Simulation summary

r²SCAN gives CoPtB (Fdd2) a net magnetization of 0.27 T and an electron spin polarisation at ε_F of -39 %. HSE gives Ag4HfTe4 (No. 121) a calculated minimum direct band gap of 2.53 eV, a bandgap calculated with spin–orbit coupling (SOC) of 2.17 eV and a calculated lowest direct bandgap including spin-orbit interaction of 2.43 eV. r²SCAN predicts that BaPd2Sn (No. 194) has a C11 of 124 GPa, a C12 of 57.9 GPa, a C13 of 28.2 GPa, a C33 of 79.8 GPa and a C44 of 13.4 GPa. r²SCAN+U gives Li4FeTeO6 (No. 5) an on-site magnetic moment m_Fe of 3.45 μ_B. r²SCAN predicts that CaPtAg (Cmcm) has a bare plasma frequency ω_pl of 5.39 eV, a root-mean-square Fermi velocity of 8.93 ×10⁵ m/s, a λ × ρ_0 of 15.5 ×10⁻¹⁶ Ω m², an ω_p,min of 3.97 eV, a Drude plasma energy (maximum over directions) of 6.39 eV and an electrical resistivity times electron mean free path (ρ·λ) for transport along the best axis of 11.6 ×10⁻¹⁶ Ω m². HSE predicts that Cs3W2NCl10 (No. 139) has a maximum absolute local magnetic moment on W (atomic-sphere integration) of 0.45 μ_B and a maximum absolute local magnetic moment on N (atomic-sphere integration) of 0.30 μ_B. r²SCAN gives Ba3Pt4Al4 (No. 63) an E_f of -1.0 eV atom⁻¹. r²SCAN gives W3MnB4 (Pmm2) a C44 of 225 GPa, a C55 of 207 GPa and a C66 of 257 GPa.